Simulation summary

LaY₄N₅ (space group R3̄m, No. 166), +2% (0001) biaxial strain, out-of-plane dimension fixed by r2SCAN meta-GGA => computed lowest direct band-gap energy E_dir 0.857 eV
GeZrO₄ (space group P4̄m2, No. 115) by r2SCAN meta-GGA => computed lowest direct band-gap energy E_dir 1.763 eV
3R-MoS2 (space group R3m), +1% biaxial strain in the (0001) plane, other dimensions held by DFT (PBEsol) => computed lowest direct band-gap energy E_dir 1.695 eV
Al₂PAs (space group R3m, No. 160), +3% [0001] uniaxial strain, lateral dimensions fixed by GW (G0W0@PBE) => computed lowest direct band-gap energy E_dir 2.937 eV